At the HSE06 level, Ga on Al's site next to interstitial N in wurtzite AlN [P63mc] (charge +1, spin 1, about Cs symmetry, nucleus: Al with 4 N at 1.84 to 1.88 Å, 2.62 Å from the atom with the most spin, mean of 2 alike) shows a quadrupole coupling eQVzz/h of ²⁷Al of 13.0 MHz, a field-gradient asymmetry η of 0.19, a net spin on the atom (in its Voronoi cell) of 0.027 electrons, a net s spin on the atom (in its PAW sphere) of 0.005 electrons, a net p spin on the atom (in its PAW sphere) of 0.013 electrons and a net d spin on the atom (in its PAW sphere) of 0.010 electrons.

At the PBEsol on HSE06 geometries level, the point defect Nb<sub>Al</sub> in corundum (Al<sub>2</sub>O<sub>3</sub>) (charge 0, spin 1, about C3 symmetry, nucleus: Al with 6 O at 1.84 to 2.01 Å, 2.78 Å from the atom with the most spin) shows a quadrupole coupling eQVzz/h of ²⁷Al of 3.38 MHz and a net spin on the atom (in its Voronoi cell) of 0.001 electrons.